Simulation summary

compound & case & method & remark & result \\
\hline
RuAl (CsCl prototype), Σ5 (310)[001] symmetric tilt GB, Sn on Al site & 0.84 nm² per solute atom & r2SCAN meta-GGA & not checked against measurements & Rice-Wang change in work of separation per solute atom, solute left in its as-cleaved position (negative if embrittling) -0.85 eV; ΔW$_{sep}$ (solute at its as-cleaved surface site) -0.16 J/m2; energy to transfer the solute from a substitutional site in bulk RuAl to the free-surface site where cleavage leaves it -0.90 eV \\
grain-boundary Fe in bcc Mo, S3 (111)[1$\bar{1}$0] symmetric tilt boundary & 0.69 nm² per solute atom & RPBE & only its sign in r2SCAN was checked against measurements & change in Griffith work of interfacial separation per solute atom (Rice-Wang, negative if embrittling), solute at the energetically preferred site on either fracture surface 0.31 eV \\
interstitial C at the Σ3 (111)[1-10] symmetric tilt grain boundary in CsCl-type NiAl & one solute atom per 0.57 nm² & DFT (PBEsol) & not checked against measurements & change in Griffith work of interfacial separation per solute atom (Rice-Wang, negative if embrittling), solute at the energetically preferred site on either fracture surface -0.26 eV \\
Cu at the (10-11)[1-210] symmetric tilt grain boundary in hcp Ru & one solute atom per 0.66 nm² & r2SCAN meta-GGA & only its sign was checked against measurements & change in Griffith work of interfacial separation per solute atom (Rice-Wang, negative if embrittling), solute at the energetically preferred site on either fracture surface -0.58 eV; change in ideal work of separation per area, solute in its most stable free-surface site on either side -0.14 J/m2 \\